Simulation summary

According to optB88-vdW on rev-vdW-DF2 geometries, an ordered monolayer of the amine C18H39N (R-NH2 → RNH2*, R = octadecyl) on bare Cu(100) substrate (areal density 4.51 nm⁻², 2-molecule supercell) (remark: not checked against measurements; noisy by about 0.05 eV) has a WF of the uncoated surface of 4.83 eV.